First-principles data

[GAM] LaNiP (P6_3/mmc): DOS near EF (about ±0.4 eV) = 0.715 states/eV per atom
[rev-vdW-DF2] Hf2Zr2Ti3N7 (R3m), O(N) defect (site 2 of 7), x_O = 14.3%: DOS near EF (about ±0.4 eV) = 0.397 states/eV per atom
[SCAN+rVV10] Cu4Zn4Al (I4/mmm), Hg(Zn) defect, 1 out of 12: DOS near EF (about ±0.4 eV) = 0.237 states/eV per atom
[HSE06+D3(BJ)] Hf4SSe3Te4 (Pm): DOS near EF (about ±0.4 eV) = 0.066 states/eV per atom
[r2SCAN] SrPt4B (P6/mmm): DOS near EF (about ±0.4 eV) = 0.485 states/eV per atom
[r2SCAN] Y2Zn6Ge3 (P-62m): DOS near EF (about ±0.4 eV) = 0.160 states/eV per atom
[SCAN+rVV10] La2Pt4Ga3Si (C222): DOS near EF (about ±0.4 eV) = 0.470 states/eV per atom
[r2SCAN+SOC] BaPd2Al5 (Immm), Va(Pd)^{0} defect, calculated in a cell of 32 atoms: DOS near EF (about ±0.4 eV) = 0.342 states/eV per atom
[HSEsol] NbIr8 (I4/mmm), Nb(Ir)^{0} defect (next to 11 Ir and 1 Nb), calculated in a cell of 27 atoms: DOS near EF (about ±0.4 eV) = 0.694 states/eV per atom
[r2SCAN] TiNb12Al3 (Pmmm): DOS near EF (about ±0.4 eV) = 1.079 states/eV per atom
[HSE12s] Sr2Au3Ga6 (P31m), neutral Ga vacancy (4-fold site), 33-atom cell: DOS near EF (about ±0.4 eV) = 0.375 states/eV per atom
[PBEsol] ScHf2Al9 (P4/mmm), Hf(Al)^{0} defect (site 3 of 4), calculated in a cell of 24 atoms: DOS near EF (about ±0.4 eV) = 0.388 states/eV per atom
[AM05] KRuO3 (R-3m), Fe substituting for Ru, 1 in 8: DOS near EF (about ±0.4 eV) = 0.342 states/eV per atom, spin polarisation of the electronic states near the Fermi level = -5.81 %, net magnetic moment of the simulation cell (spin only) = 1.539 μB, largest on-site spin moment = 1.198 μB
[LDA] VPt3Se5Te3 (P3m1): DOS near EF (about ±0.4 eV) = 0.409 states/eV per atom, spin polarisation of the electronic states near the Fermi level = 47.48 %, largest on-site spin moment = 1.527 μB
[LDA] neptunium monoxide (Fm-3m) (remark: doubtful): DOS near EF (about ±0.4 eV) = 2.123 states/eV per atom, spin polarisation of the electronic states near the Fermi level = 71.49 %
[HISS] In5Sn6 (C2/m): DOS near EF (about ±0.4 eV) = 0.408 states/eV per atom
[HSE06] La6GeTe5 (C2/m), Cl(Te) defect (site 3 of 3), 1 out of 15: DOS near EF (about ±0.4 eV) = 0.434 states/eV per atom
[PBEsol] PdNiZn5 (P4/mmm): DOS near EF (about ±0.4 eV) = 0.359 states/eV per atom
[LDA] La6SnBi (P4/mmm), neutral Bi-on-La antisite (next to 2 Bi, 8 La and 2 Sn), 32-atom cell: DOS near EF (about ±0.4 eV) = 1.108 states/eV per atom
[PBEsol] Ag2CoIrTe4 (P2/m): DOS near EF (about ±0.4 eV) = 0.336 states/eV per atom, mixing energy relative to AgIrTe2 and AgCoTe2 in the R-3m structure = 16.07 meV per atom
[LDA] Ti3Nb2W2N7 (P3m1), Pb(W) defect (site 2 of 2), x_Pb = 12.5%: DOS near EF (about ±0.4 eV) = 0.409 states/eV per atom
[PBEsol] MgLi3 (Pm-3m): DOS near EF (about ±0.4 eV) = 0.432 states/eV per atom
[rev-vdW-DF2] CaPt4Ge2 (P4_2/mnm), H(i)^{0} defect, calculated in a cell of 28 atoms: DOS near EF (about ±0.4 eV) = 0.406 states/eV per atom
[vdW-DF2] Mn3FeAl4 (P4/mmm): DOS near EF (about ±0.4 eV) = 0.816 states/eV per atom, spin polarisation of the electronic states near the Fermi level = -41.80 %, largest on-site spin moment = 2.095 μB
[PBEsol] La4Sb3Bi (I4/mmm), Si(Sb) defect (site 2 of 2), 1 out of 12: DOS near EF (about ±0.4 eV) = 0.379 states/eV per atom
[LDA] Ir5Rh3 (P4/mmm), Ag substituting for Rh (site 2 of 2), 8.33% Ag: DOS near EF (about ±0.4 eV) = 1.127 states/eV per atom
[SOGGA] La2Pt2Ge3 (P2_1/m): DOS near EF (about ±0.4 eV) = 0.423 states/eV per atom
[r2SCAN-L] L12 Pt3Ag (Pm-3m): DOS near EF (about ±0.4 eV) = 0.902 states/eV per atom
[PBEsol] HfZr3Ti4Mn4Ru4 (P-43m): DOS near EF (about ±0.4 eV) = 0.826 states/eV per atom, spin polarisation of the electronic states near the Fermi level = -19.54 %, largest on-site spin moment = 0.387 μB, MAE (positive for easy axis) = 0.000 meV per atom, magnetocrystalline anisotropy energy density (positive for an easy axis) = 0.000 MJ/m³, orbital magnetic moment μL of the most magnetic species = 0.012 μB
[r2SCAN] Nb4Se3S3 (Pm): DOS near EF (about ±0.4 eV) = 0.462 states/eV per atom, Hill shear modulus = 45.41 GPa, VRH Young's modulus = 113.9 GPa, ν (Hill average) = 0.254, speed of sound (longitudinal, polycrystalline) = 4.788 km s⁻¹, polycrystalline shear wave velocity = 2.748 km s⁻¹
[r2SCAN-L] Ta4W3Ir (Pmmm), Ti(Ta) defect (next to 2 Ir and 6 W), 1 out of 16: DOS near EF (about ±0.4 eV) = 0.542 states/eV per atom
[HSE06] δ′-Ti2N (I41/amd), Si substituting for Ti, 12.5% Si: DOS near EF (about ±0.4 eV) = 0.323 states/eV per atom